compound, space group, case, method, remark, result
zinc-blende GaP, F-43m, "As on Ga's site, charge +2, no free-carrier scattering, 1e20 defects/cm³", HSE06 (partly with r²SCAN force constants) + T-matrix and Boltzmann transport, the same calculation in r2SCAN missed its lab check on dopants that give free carriers, lattice thermal conductivity κ_L at 300 K in the mass-only approximation for defect scattering 113 W/m-K
monoclinic hafnium(IV) oxide, No. 14, "F atom occupying an O lattice site, threefold-coordinated O site, -1 charge state, free-carrier scattering neglected, defect concentration 1×10²⁰ cm⁻³, directionally averaged", HSE06 (partly with r²SCAN force constants) + T-matrix and Boltzmann transport, the same calculation in r2SCAN missed its lab check on dopants that give free carriers; the change in the bonds probably reaches beyond the atoms calculated; the host's anharmonic force constants fit less well than usual, lattice thermal conductivity κ_L at 300 K in the mass-only approximation for defect scattering 13.0 W/m-K
alpha-aluminum(III) oxide, No. 167, "Ru atom occupying an Al lattice site, charge state -1, free-carrier scattering neglected, defect concentration 1 × 10²⁰ cm⁻³", PBEsol (partly with r²SCAN force constants) + T-matrix and Boltzmann transport, the same calculation in r2SCAN missed its lab check on dopants that give free carriers; the defect's scattering is probably a little low, lattice thermal conductivity perpendicular to the c axis at 300 K 27.4 W/m-K; c-axis lattice thermal conductivity κ_L at 300 K 27.2 W/m-K
monoclinic gallium sesquioxide, -, "Cu atom occupying a Ga lattice site, octahedral Ga site, neutral, 2 unpaired electrons, averaged over directions", HSE06 (partly with r²SCAN force constants) + T-matrix and Boltzmann transport, the same calculation in r2SCAN missed its lab check; leaves out scattering by the defect's spin or reorientation, "lattice thermal conductivity at 300 K for a defect concentration of 1 × 10¹⁷ cm⁻³ 16.2 W/m-K; lattice thermal conductivity κ_L (300 K, 1e18 defects/cm³) 16.2 W/m-K; lattice thermal conductivity at 300 K for a defect concentration of 1 × 10¹⁹ cm⁻³ 16.2 W/m-K; lattice thermal conductivity (LTC) with 1 × 10^20 defects/cm^3 at T = 300 K 15.9 W/m-K; 300 K lattice thermal conductivity at a defect density of 1E21 cm-3 13.8 W/m-K"
diamond cubic elemental silicon, -, "substitutional Tl impurity, defects of charge -1, ignoring scattering from mobile carriers", HSE06 (partly with r²SCAN force constants) + T-matrix and Boltzmann transport, the same calculation in r2SCAN missed its lab check on dopants that give free carriers, "lattice thermal conductivity at 300 K for a defect concentration of 1 × 10¹⁷ cm⁻³ 171 W/m-K; lattice thermal conductivity κ_L (300 K, 1e18 defects/cm³) 159 W/m-K; lattice thermal conductivity at 300 K for a defect concentration of 1 × 10¹⁹ cm⁻³ 126 W/m-K; lattice thermal conductivity (LTC) with 1 × 10^20 defects/cm^3 at T = 300 K 60.6 W/m-K"
B3 aluminium arsenide, -, "H atom occupying an As lattice site, 1×10²⁰ cm⁻³ neutral defects, hydrogen relaxed off-site into a vacancy–interstitial-like configuration", PBEsol (partly with r²SCAN force constants) + T-matrix and Boltzmann transport, the same calculation in r2SCAN missed its lab check, lattice thermal conductivity κ_L at 300 K for a boundary mean free path of 20 nm 5.33 W/m-K; lattice thermal conductivity κ_L at 300 K for a boundary mean free path of 100 nm 9.20 W/m-K; lattice thermal conductivity κ_L at 300 K for a boundary mean free path of 1000 nm 14.3 W/m-K
3C-carborundum, -, "O atom occupying a C lattice site, charge state +1, 1 unpaired electron, free-carrier scattering neglected, defect concentration 1 × 10²⁰ cm⁻³", r²SCAN + T-matrix and Boltzmann transport, this method missed its lab check on dopants that give free carriers; the defect's scattering is probably a little low; leaves out scattering by the defect's spin or reorientation, lattice thermal conductivity κ_L at 300 K for a boundary mean free path of 20 nm 33.4 W/m-K; lattice thermal conductivity κ_L at 300 K for a boundary mean free path of 100 nm 82.6 W/m-K; lattice thermal conductivity κ_L at 300 K for a boundary mean free path of 1000 nm 146 W/m-K
diamond (carbon), -, "substitutional Mo impurity, charge state -1, 1 unpaired electron, free-carrier scattering neglected, defect concentration 1 × 10²⁰ cm⁻³", HSE06 (partly with r²SCAN force constants) + T-matrix and Boltzmann transport, "the same calculation in r2SCAN missed its lab check on dopants that give free carriers; leaves out scattering by the defect's spin or reorientation; rough, as its electronic state depends on the k-points; the force constants are rough", lattice thermal conductivity κ_L at 300 K in the mass-only approximation for defect scattering 599 W/m-K; lattice thermal conductivity at 300 K with defect scattering from force-constant changes only 756 W/m-K
rutile tin(IV) oxide, No. 136, "C atom occupying an O lattice site, q = +4, C relaxed off-site to a vacancy–interstitial-like geometry, no electron–phonon scattering, defect density 1e20 cm⁻³", HSE06 (partly with r²SCAN force constants) + T-matrix and Boltzmann transport, "the same calculation in r2SCAN missed its lab check on dopants that give free carriers; the defect's scattering is probably a little low; rough, as a distortion around the defect is nearly unstable", lattice thermal conductivity perpendicular to the c axis at 300 K 16.3 W/m-K; c-axis lattice thermal conductivity κ_L at 300 K 24.1 W/m-K
zinc-blende gallium monoarsenide, No. 216, "Mo atom occupying a Ga lattice site, charge state +1, 2 unpaired electrons, free-carrier scattering neglected, defect concentration 1 × 10²⁰ cm⁻³", HSE06 (partly with r²SCAN force constants) + T-matrix and Boltzmann transport, "the same calculation in r2SCAN missed its lab check on dopants that give free carriers; leaves out scattering by the defect's spin or reorientation; from a small supercell, whose images affect the defect strongly", lattice thermal conductivity κ_L at 300 K in the mass-only approximation for defect scattering 43.1 W/m-K
ZB indium monoarsenide, -, "vacant As lattice site, defects of charge +1, ignoring scattering from mobile carriers", PBEsol (partly with r²SCAN force constants) + T-matrix and Boltzmann transport, the same calculation in r2SCAN missed its lab check on dopants that give free carriers; the defect's scattering is probably a little low; the host's gap nearly or wholly closes in this functional; a lower structure may have been missed; this charge state may not be the stable one, "lattice thermal conductivity at 300 K for a defect concentration of 1 × 10¹⁷ cm⁻³ 20.6 W/m-K; lattice thermal conductivity κ_L (300 K, 1e18 defects/cm³) 19.2 W/m-K; lattice thermal conductivity at 300 K for a defect concentration of 1 × 10¹⁹ cm⁻³ 14.1 W/m-K; lattice thermal conductivity (LTC) with 1 × 10^20 defects/cm^3 at T = 300 K 6.91 W/m-K; 300 K lattice thermal conductivity at a defect density of 1E21 cm-3 2.68 W/m-K"
β-trisilicon tetranitride, -, "As atom occupying a Si lattice site, charge state +1, free-carrier scattering neglected, defect concentration 1 × 10²⁰ cm⁻³, directionally averaged", r²SCAN + T-matrix and Boltzmann transport, this method missed its lab check on dopants that give free carriers; this method makes the pure crystal's conductivity far too high, lattice thermal conductivity κ_L at 300 K in the mass-only approximation for defect scattering 120 W/m-K
w-aluminium nitride, -, "Bi atom occupying an Al lattice site, charge state +2, free-carrier scattering neglected, defect concentration 1 × 10²⁰ cm⁻³", PBEsol (partly with r²SCAN force constants) + T-matrix and Boltzmann transport, "the same calculation in r2SCAN missed its lab check on dopants that give free carriers; the defect's scattering is probably a little low; from a small supercell, whose images affect the defect strongly", lattice thermal conductivity perpendicular to the c axis at 300 K 96.1 W/m-K; c-axis lattice thermal conductivity κ_L at 300 K 100 W/m-K
gallium(III) antimonide-I, -, "B atom occupying a Ga lattice site, neutral charge state, defect density 1×10²⁰ cm⁻³", r²SCAN + T-matrix and Boltzmann transport, this method missed its lab check, lattice thermal conductivity κ_L at 300 K in the mass-only approximation for defect scattering 31.3 W/m-K; lattice thermal conductivity at 300 K with defect scattering from force-constant changes only 28.0 W/m-K
boron nitride (BN), No. 216, "Cl atom occupying a N lattice site, charge state +2, free-carrier scattering neglected, defect concentration 1 × 10²⁰ cm⁻³", HSE06 (partly with r²SCAN force constants) + T-matrix and Boltzmann transport, "the same calculation in r2SCAN missed its lab check on dopants that give free carriers; from a small supercell, whose images affect the defect strongly", lattice thermal conductivity κ_L at 300 K in the mass-only approximation for defect scattering 539 W/m-K
cubic boron monoarsenide, No. 216, "P in an interstitial position, defects of charge -1, ignoring scattering from mobile carriers", r²SCAN + T-matrix and Boltzmann transport, this method missed its lab check on dopants that give free carriers, "lattice thermal conductivity at 300 K for a defect concentration of 1 × 10¹⁷ cm⁻³ 1410 W/m-K; lattice thermal conductivity κ_L (300 K, 1e18 defects/cm³) 1120 W/m-K; lattice thermal conductivity at 300 K for a defect concentration of 1 × 10¹⁹ cm⁻³ 445 W/m-K; lattice thermal conductivity (LTC) with 1 × 10^20 defects/cm^3 at T = 300 K 128 W/m-K; 300 K lattice thermal conductivity at a defect density of 1E21 cm-3 52.7 W/m-K"